Within optB88-vdW, the neutral platinum vacancy (V_Pt) in trigonal Mg₃Y₃IrPt₂ (P31m) (cell size N_atoms = 27) is found to have a density of electronic states g(E) within roughly 0.4 eV on either side of the Fermi level of 0.709 states/eV per atom.